- Al3Cu2PdHf3 (P-62m, #189): DFT (r2SCAN) ε2^inter(0.5 eV) 37, ε2^inter(0.75 eV) 40, ε2^inter(1 eV) 33, ε2^inter(1.25 eV) 34, ε2^inter(1.5 eV) 26, ε2^inter(2 eV) 20
- Ba3Pd8In (R3m): DFT (r2SCAN) ε2^inter(0.5 eV) 12, ε2^inter(0.75 eV) 21, ε2^inter(1 eV) 31, ε2^inter(1.25 eV) 27, ε2^inter(1.5 eV) 27, ε2^inter(2 eV) 22
- RhY3Te (P21/m, #11): r2SCAN+rVV10 ε2^inter(3 eV) 9.6, ε2^inter(5 eV) 7.7
- AlY5Si5 (Cmcm, #63): DFT (r2SCAN) ε2^inter(3 eV) 14, ε2^inter(5 eV) 9.6
- Ga4RhSrGe2 (P4/mmm, #123): DFT (r2SCAN) ε2^inter(0.5 eV) 63, ε2^inter(0.75 eV) 41, ε2^inter(1 eV) 32, ε2^inter(1.25 eV) 30, ε2^inter(1.5 eV) 26, ε2^inter(2 eV) 22
- VRuRh (P3m1): DFT (r2SCAN) ε2^inter(0.5 eV) 104, ε2^inter(0.75 eV) 65, ε2^inter(1 eV) 56, ε2^inter(1.25 eV) 52, ε2^inter(1.5 eV) 57, ε2^inter(2 eV) 52
- Sr2Pd4Bi3As (P-4m2): DFT (r2SCAN) ε2^inter(0.5 eV) 81, ε2^inter(0.75 eV) 51, ε2^inter(1 eV) 37, ε2^inter(1.25 eV) 21, ε2^inter(1.5 eV) 15, ε2^inter(2 eV) 7.7
- AlAu2Sc2 (P4/mbm, #127): DFT (r2SCAN) ε2^inter(3 eV) 9.8, ε2^inter(5 eV) 6.9
- BiSn4Ba (Immm, #71): DFT (r2SCAN) ε2^inter(0.5 eV) 73, ε2^inter(0.75 eV) 56, ε2^inter(1 eV) 42, ε2^inter(1.25 eV) 32, ε2^inter(1.5 eV) 24, ε2^inter(2 eV) 18
- Al3NiMg (Pnma, #62): DFT (r2SCAN) ε2^inter(0.5 eV) 103, ε2^inter(0.75 eV) 88, ε2^inter(1 eV) 62, ε2^inter(1.25 eV) 42, ε2^inter(1.5 eV) 35, ε2^inter(2 eV) 28
- ZnNi4Y2Ge3 (P-4m2, #115): DFT (r2SCAN) ε2^inter(0.5 eV) 83, ε2^inter(0.75 eV) 38, ε2^inter(1 eV) 25, ε2^inter(1.25 eV) 18, ε2^inter(1.5 eV) 14, ε2^inter(2 eV) 14
- PdCu2K3Br9 (P-3m1, #164): r2SCAN+U+rVV10 ε2^inter(3 eV) 0.63, ε2^inter(5 eV) 1.2
- Y2Ni3PtAs4 (P-4m2): DFT (r2SCAN) ε2^inter(0.5 eV) 45, ε2^inter(0.75 eV) 49, ε2^inter(1 eV) 33, ε2^inter(1.25 eV) 25, ε2^inter(1.5 eV) 20, ε2^inter(2 eV) 17
- Ta4C2N (R-3m, #166): DFT (r2SCAN) ε2^inter(3 eV) 15, ε2^inter(5 eV) 9.0
- AuAg3Pt3 (P63/m, #176): DFT (r2SCAN) ε2^inter(0.5 eV) 97, ε2^inter(0.75 eV) 68, ε2^inter(1 eV) 48, ε2^inter(1.25 eV) 37, ε2^inter(1.5 eV) 27, ε2^inter(2 eV) 17
- La2MgZn4Si3 (P-4m2): DFT (r2SCAN) ε2^inter(0.5 eV) 63, ε2^inter(0.75 eV) 39, ε2^inter(1 eV) 38, ε2^inter(1.25 eV) 30, ε2^inter(1.5 eV) 23, ε2^inter(2 eV) 21
- Pd5Ba2Ge4 (Cmce, #64): DFT (r2SCAN) ε2^inter(3 eV) 9.4, ε2^inter(5 eV) 6.2
- tetragonal YSi2: DFT (r2SCAN) ε2^inter(0.5 eV) 78, ε2^inter(0.75 eV) 68, ε2^inter(1 eV) 52, ε2^inter(1.25 eV) 39, ε2^inter(1.5 eV) 29, ε2^inter(2 eV) 20
- Hf4AuC2Bi (P-6m2, #187): DFT (r2SCAN) ε2^inter(3 eV) 9.7, ε2^inter(5 eV) 11
- Ni3CuZn2 (P4/mmm): DFT (r2SCAN) ε2^inter(3 eV) 7.6, ε2^inter(5 eV) 9.0
- In3Pd4CaSr2 (P-4m2, #115): DFT (r2SCAN) ε2^inter(3 eV) 7.2, ε2^inter(5 eV) 4.0
- Ir4SmB4 (P42/n, #86): DFT (r2SCAN) ε2^inter(0.5 eV) 46, ε2^inter(0.75 eV) 32, ε2^inter(1 eV) 18, ε2^inter(1.25 eV) 19, ε2^inter(1.5 eV) 18, ε2^inter(2 eV) 19
- AlPtDy (Pnma, #62): DFT (r2SCAN) ε2^inter(3 eV) 11, ε2^inter(5 eV) 7.0
- Cu2MgSc2 (P4/mbm, #127): DFT (r2SCAN) ε2^inter(0.5 eV) 62, ε2^inter(0.75 eV) 47, ε2^inter(1 eV) 38, ε2^inter(1.25 eV) 26, ε2^inter(1.5 eV) 14, ε2^inter(2 eV) 15
- VNiZn2 (P4mm): DFT (r2SCAN) ε2^inter(0.5 eV) 63, ε2^inter(0.75 eV) 57, ε2^inter(1 eV) 55, ε2^inter(1.25 eV) 32, ε2^inter(1.5 eV) 27, ε2^inter(2 eV) 24
- Zn3Cu4Sc2 (C2/m, #12): DFT (r2SCAN) ε2^inter(3 eV) 9.9, ε2^inter(5 eV) 9.3
- CaHfNi4Si4 (P4/mmm): DFT (r2SCAN) ε2^inter(3 eV) 9.3, ε2^inter(5 eV) 8.2
- In4IrNiY2 (Amm2, #38): DFT (r2SCAN) ε2^inter(3 eV) 14, ε2^inter(5 eV) 8.4
- ZnCoSr (Imma, #74): DFT (r2SCAN) ε2^inter(3 eV) 10, ε2^inter(5 eV) 3.5
- Al3GaRh2Sc2 (Cm, #8): DFT (r2SCAN) ε2^inter(3 eV) 13, ε2^inter(5 eV) 8.2
- PdRhTi (P63/mmc, #194): DFT (r2SCAN) ε2^inter(0.5 eV) 28, ε2^inter(0.75 eV) 20, ε2^inter(1 eV) 23, ε2^inter(1.25 eV) 25, ε2^inter(1.5 eV) 29, ε2^inter(2 eV) 42
- Th2Zn17 (R-3m): DFT (r2SCAN) ε2^inter(3 eV) 14, ε2^inter(5 eV) 8.1